{"formula": "regular gallium–oxygen bond near the interface of Al2O3 on GaN(0001)", "case": "0.1 Å into the amorphous Al2O3 from interface 1, the Ga face, (0001), of GaN against Al2O3, total charge 0, reaction: among the atoms of Ga-O + HF, a step that breaks Ga-O, Al-F, O-H and Al-F and forms Ga-F, O-H, O-Al and O-Al", "xc": "r2SCAN+rVV10", "remark": "one path at one site in one model; not checked against measurements", "initial-state energy on the reaction path, measured from the bare neutral site and isolated HF [eV]": -1.27, "final-state energy relative to the isolated neutral site and gas-phase HF [eV]": 0.07}